Simulation summary

hybrid DFT (HSE06) gives TlTc$_2$O$_8$ [P$\bar{1}$] a calculated electronic band gap of 2.81 eV.
hybrid DFT (HSE06) gives KCu$_3$WS$_4$ [P2$_1$] a calculated electronic band gap of 0.92 eV.
DFT (r2SCAN) gives W17InP2 [P4/mmm] (remark: with most of the surface rearranged) an average surface energy of the equilibrium crystal shape of 0.47 J/m², a surface area fraction of the dominant form on the equilibrium crystal shape of 88 %, an ECS flatness of 15.33, an elongation of the equilibrium crystal shape of 1 and an equilibrium crystal shape (ECS) sphericity Ψ of 0.35.
r2SCAN+rVV10 gives Gd$_2$O$_5$ [C2/m] a maximum local moment m$_{max}$ of 6.84 Bohr magnetons, a saturation magnetisation μ_0M_s of 0.00 T and an energy advantage of parallel spin alignment over the best alternative arrangement of -6 meV per magnetic atom.
DFT (r2SCAN) gives U4Zr4P7 [R3m] a shear modulus of 57 GPa and an elastic modulus (E) of 144 GPa.
DFT (r2SCAN) gives Ca$_4$NiO$_6$ [R$\bar{3}$c] a bulk modulus of 125 GPa.
DFT (r2SCAN) predicts that molybdenum disulfide (MoS$_2$) [P$\bar{6}$m2] has an ε$_∞$ (r2SCAN) of 10.27. Experiment gives MoS2 (2H, P63/mmc) an electronic permittivity of 6.25 (along c, infrared reflectivity).
DFT (r2SCAN) gives SrMgB$_2$O$_5$ [P2$_1$] a formation enthalpy of -2.91 eV per atom.
DFT (r2SCAN) predicts that W$_5$Ni$_2$Rh$_3$Ir$_6$ [Pm] has a net magnetic moment μ of 0.00 μB/atom.
DFT-PBEsol gives Ag$_4$Cd$_2$Al$_3$ [R$\bar{3}$m] a volume of 17.1 Å3/atom.
DFT (r2SCAN) predicts that Pt$_3$Au [P4/mmm] has a formation enthalpy of 0.01 eV per atom.
DFT (r2SCAN) gives Cs$_{11}$La$_{13}$N$_2$Se$_6$S$_{17}$ [Pm] a shear modulus of 20 GPa and an elastic modulus (E) of 51 GPa.
DFT (r2SCAN) predicts that zinc aluminum telluride (ZnAl$_2$Te$_4$) [Pmn2$_1$] has a volume of 31.2 Å3/atom.
DFT (r2SCAN) predicts that Nb$_3$AsS$_3$ [P6$_3$/m] has a bulk modulus of 93 GPa.
r2SCAN+U gives SrMo$_2$(PO$_4$)$_3$ [P$\bar{1}$] a formation enthalpy of -2.56 eV per atom.
DFT (r2SCAN) gives Zr11N12 [R-3m] a bulk modulus of 231 GPa.
r2SCAN+U predicts that CuNi$_4$O$_5$(010) [C2/m] has a surface energy γ of 0.98 J/m².
r2SCAN+D4 predicts that LiB$_{26}$N$_{26}$ [P$\bar{1}$] has a bulk modulus of 143 GPa.
DFT (r2SCAN) predicts that Ba$_3$AgCdS$_3$F$_3$(021) [C222] has a surface energy γ of 0.54 J/m².
DFT (r2SCAN) gives Ti5Ge4 [P41212] a formation enthalpy of -0.74 eV per atom.
r2SCANh gives LiBa$_3$LuSi$_2$N$_6$ [Cc] a calculated electronic band gap of 2.95 eV.
DFT (r2SCAN) predicts that RbHf2Ti3C4O2 [P-3m1] has a net magnetic moment μ of 0.00 μB/atom.
r2SCAN+rVV10 gives Rb$_2$VSe$_3$ [Fmmm] a formation enthalpy of -1.16 eV per atom.
RPBE gives LiSrCo25Ni15Al4B12 [R3m, no. 160] (remark: on (0001)) a zero-charge potential calculated with the RPBE functional of -1.10 V and an EDL capacitance calculated with the RPBE functional of 14.2 μF/cm².